First-principles data

We ran mBJ on K5SnAs3 [P21/c] (+0.5% biaxial strain in the (001) plane) (remark: doubtful) and found that its hole mass (harmonic mean over directions) is 1.167 m_e.
We ran WC on CdZnGe2O6 [R3] (remark: doubtful) and found that its hole mass (harmonic mean over directions) is 2.366 m_e.